Calculated properties

åkermanite (Ca2MgSi2O7); r²SCAN; formation energy: -3.2 eV/atom; vs expt.: formation enthalpy -3876.9 kJ/mol (298 K)